According to r2SCAN+U+rVV10, Sr3CuO2(O2)2 [P21/c] has a maximum local moment m_max of 0.58 μ_B, a saturation magnetization of 0.00 T and an energy gain of the FM state over the most stable alternative spin configuration of -153 meV per magnetic atom.
According to DFT (r2SCAN), the (001) surface of CsBaCaH3S [P4/nmm] has a surface energy of 0.10 J/m2.
According to hybrid DFT (HSE06), Cu3MgCdIn3Si4S16 [Pc] has a computed energy band gap of 2.74 eV.
According to DFT (r2SCAN), GaTi36O18 [P3m1] has a formation energy per atom of -1.94 eV per atom.
At the DFT (r2SCAN) level, Ca4ScSn3 [I4/mcm] shows a net magnetic moment μ of 0.00 μB per atom.
According to r2SCAN+rVV10, RbB5C [P4/m] has a shear modulus G of 144 GPa and an E of 329 GPa.
According to DFT (r2SCAN), GdCu18In9Ga8O36 [P3m1] has a computed energy band gap of 0.88 eV.
At the DFT (r2SCAN) level, a (31-1)-oriented surface of Ca2Ti3O8 [C2/m] shows a surface energy of 0.74 J/m2.
At the hybrid DFT (HSE06) level, Sr6Zn3In2Sn2Se16 [I213] shows a computed smallest direct band-gap energy Eg,dir of 2.59 eV.
At the DFT (r2SCAN) level, Rb2SnF4 [Pnma] shows a density of 4.30 g cm⁻³, an energy above the convex hull of competing phases of -9 meV/atom and an E_coh of 3.94 eV per atom.
At the DFT (r2SCAN) level, a (120)-oriented surface of Li2Te2O5 [Pbcn] shows a surface energy of 0.22 J/m2.
According to r2SCANh, Na2IrN [Cmcm] has a mean atomic volume of 17.0 Å3/atom.
According to learned potential, on a structure that it relaxed and DFT didn't, a (001)-oriented surface of ScAlTe [P4/nmm] (slab: large) has an E_ads(H) from an ML potential on its own relaxed geometry without DFT relaxation of -0.39 eV, an E_ads(S) from an ML potential on its own relaxed geometry without DFT relaxation of -1.00 eV and a hydrogen adsorption energy minus sulfur adsorption energy from a machine-learning force field (MLFF), on an MLFF-optimised structure not optimised by DFT of 0.61 eV.
According to DFT (r2SCAN), La6Pd7Se3 [P4/mmm] has a density of 7.98 g cm⁻³, an energy above the convex hull of competing phases of 18 meV/atom, an E_coh of 5.10 eV per atom and a density of states at the Fermi level of 0.36 per eV per atom.
According to the study of a defect (r2SCAN, against HSE06's band edges), a substitutional N impurity at the O site (N_{O}) in beta-HfB2O5 has an E_f(defect) at EF = (EV + EC)/2 for the most favorable chemical potentials of 2.18 eV.
According to hybrid DFT (HSE06), La3ThO6I [Cmcm] has a computed smallest direct band-gap energy Eg,dir of 3.89 eV.
According to DFT (LDA), Ta3In2C2 [P-3m1] (compare: mixture) has a computed LDA band gap of 0.00 eV.
At the DFT (r2SCAN) level, Fe3Ni4 [I4/mmm] shows an E_form of the lowest-energy stoichiometric antisite pair of 0.16 eV.
According to DFT (PBEsol), the (0001) surface of Zr4W3Re5 [R-3m] has a surface energy of 3.10 J/m2.
At the DFT (r2SCAN) level, a (100)-oriented surface of MgCuZn [Imma] shows a surface energy of 1.44 J/m2.
At the DFT (r2SCAN) level, NiPtSi2 [P21/m] shows a net magnetic moment μ of 0.00 μB per atom.
According to DFT (r2SCAN), ScHf7TiN11 [Cm] has a mean atomic volume of 11.7 Å3/atom.
At the G0W0 with spin-orbit coupling level, (NH4)3CsSn4Cl12 [P1] shows a computed energy band gap of 4.31 eV.
At the DFT (r2SCAN) level, a (100)-oriented surface of Ca4NiAu7 [P1] (no spin) shows a surface energy of 0.76 J/m2.